First-principles data

clean (0001) facet of Ru, reaction Hf(NO3)4 → HfN4O12* (with its ring open) at a full inhibitor layer of (dimethylamino)trimethylsilane (bound by SiMe3(NMe2) → SiC5H14N* + ½ H2; 1.9 per nm²), less one molecule per cell,, cell footprint 1.57 nm², gas pressure set to 10 Pa by transition-state theory on r²SCAN+rVV10 (remark: not checked against measurements; an upper limit; with estimated vibrations) → log10 of the reactive sticking coefficient at 250 °C 0.0
α-cristobalite SiO<sub>2</sub>(101) surface with 4.9 single silanol groups per nm², O atom (in C10H12HfLaO3; bonded to H, Hf and La) of the adsorbed product of the step Hf-O-H* + LaCp3 → Hf-O-La(C5H5)2* + CpH (earlier: HfCl4 binds at O-H and loses Cl as HCl, then H2O replaces the grafted group's Cl with OH, releasing HCl (three times)), surface concentration Γ = 0.61 nm⁻² by PBEsol ΔSCF on r²SCAN+rVV10 geometries (remark: not checked against measurements; the product may have lower forms) → O 1s binding energy shift relative to O bonded to 2 H in gas-phase H<sub>2</sub>O -1.71 eV